First-principles data

RbBr (Pm-3m), +2% biaxial strain in the (001) plane by DFT-LDA → total energy per atom referenced to zero strain 3.771 meV/atom, average in-plane stress (tensile positive) 0.944 GPa
Ge5Si3 (P3m1), ε_[1-100] = +1.2%, uniaxial by PET-MAD-S 1.6 (machine-learned potential) → total energy per atom referenced to zero strain 1.115 meV/atom, applied uniaxial stress (σ > 0 for tension) 1.393 GPa
BaPb3 (R-3m), biaxially strained by -2.25% in the (0001) plane, cell otherwise fixed by DFT (PBEsol) (remark: doubtful) → total energy per atom referenced to zero strain 8.614 meV/atom
LaY5Al2O12 (Cm), strained +2.25% in shear between [001] and [010] by r2SCAN meta-GGA → total energy per atom referenced to zero strain 1.257 meV/atom, shearing stress (τ) 1.312 GPa